First-principles data

Calculations on HfZrTiS6 (R3) with rVV10 yield a mean atomic volume of 21.8 Å^3/atom.

Experiment gives AlN (F-43m) a band gap of 5.4 eV (zincblende, 0 K). Calculations on AlN (F-43m) with PBEsol0 yield a calculated band-gap energy of 5.19 eV.

With rigid-ion Morse (force field), we obtain for 1T-Li2NiO2 a lowest ω_opt(Γ) (< 0 if imaginary) of 206.1 cm^-1.

Calculations on Ag2Ga2SSe3 (C2) (+1.6% biaxial strain in the (001) plane) with r²SCAN yield a lowest ω_opt(Γ) (< 0 if imaginary) of 30.00 cm^-1.

Calculations on NaAlAsH (P63mc) (pressurized to 6 GPa) with HLE16 yield a calculated Eg^dir of 3.060 eV.

With LDA, we obtain for LiTaO2 (P63/mmc) a harmonic average of the effective mass of holes over crystal directions of 0.623 m0, a modulus of rigidity (Hill average) of 121.9 GPa, a Young's modulus (Voigt–Reuss–Hill average) of 299.5 GPa, a C11 of 503.7 GPa and a C12 of 127.2 GPa.

Calculations on Rb2NbSeBr5 (I4mm) with PET-MAD-S 1.6 (machine-learned potential) yield a modulus of rigidity (Hill average) of 6.14 GPa, a Young's modulus (Voigt–Reuss–Hill average) of 16.12 GPa, a C11 of 28.50 GPa, a C12 of 5.48 GPa, a C13 of 10.68 GPa and a C33 of 18.51 GPa.

Calculations on Mo2RuNi (Cmmm) with MACE-MPA-0 (machine-learned potential) yield a mean atomic volume of 14.0 Å^3/atom.

With GGA-PBEsol, we obtain for SrAg2GaGe (Imm2) (remark: without LO-TO splitting) a highest Γ-point phonon frequency of 207 cm^-1.

Calculations on Cs2SrZnBi2 (P-4m2) with PBEsol+D3 yield a calculated Eg^dir of 0.379 eV.

Calculations on LuScTe2BrCl (Pmm2) (+1.5% biaxial strain parallel to (001)) with rVV10 yield an energy difference ΔE with respect to the unstrained lattice of 4.017 meV atom⁻¹ and a mean biaxial stress (tension positive) of 1.322 GPa.

Calculations on Ti3AuRh2 (P4/mmm) with LDA yield a magnetic moment of 0.00 Bohr magnetons per atom.